Compound; Symmetry; Functional; Result
tetragonal Cs₆Ta₃Ni₃Zn₄As₁₀; #115; r2SCAN+rVV10; energy of exfoliation 9.4 meV Å⁻²
orthorhombic Sn₂O₃; #29; r2SCAN+rVV10; energy of exfoliation 26.8 meV Å⁻²
trigonal Bi₂Pt₃Te₄; #164; r2SCAN+D4; "energy of exfoliation 28.6 meV Å⁻²; exfoliation energy without dispersion correction 9.6 meV Å⁻²"
tetragonal VTe; #129; r2SCAN+rVV10; "energy of exfoliation 21.0 meV Å⁻²; exfoliation energy without dispersion correction 5 meV Å⁻²"
monoclinic Na₁₂(CN₂)₅; #12; r2SCAN+rVV10; "energy of exfoliation 32.4 meV Å⁻²; exfoliation energy without dispersion correction 27.2 meV Å⁻²"
trigonal CuReO₄; #147; r2SCAN+U+rVV10; "energy of exfoliation 20.7 meV Å⁻²; exfoliation energy without dispersion correction 1.9 meV Å⁻²"
triclinic Si₄B₂O₁₁; #2; r2SCAN+rVV10; energy of exfoliation 9.3 meV Å⁻²
TaSeBr; C2/m; vdW-DF-cx; energy of exfoliation 19.2 meV Å⁻²
triclinic Cr₄O₅F₂; #1; r2SCAN+U+rVV10; energy of exfoliation 19.8 meV Å⁻²
trigonal Ni₁₂GaTe₂₀Cl₃; #164; r2SCAN+rVV10; energy of exfoliation 8.0 meV Å⁻²
triclinic Fe₇Si₃O₁₀(OH)₈; #1; r2SCAN+U+rVV10; energy of exfoliation 55.9 meV Å⁻²
trigonal Mn₅MoO₁₃; #147; r2SCAN+U+rVV10; energy of exfoliation 10.6 meV Å⁻²
rhombohedral LiAlNb₂Se₄Cl₃; #146; optB86b-vdW; energy of exfoliation 12.2 meV Å⁻²
trigonal NiGa₂Se₄; #164; r2SCAN+rVV10; energy of exfoliation 16.4 meV Å⁻²
trigonal ScTe₂; #164; vdW-DF-cx; energy of exfoliation 27.4 meV Å⁻²
rhombohedral Si₂O₃; #148; r2SCAN+rVV10; energy of exfoliation 12.9 meV Å⁻²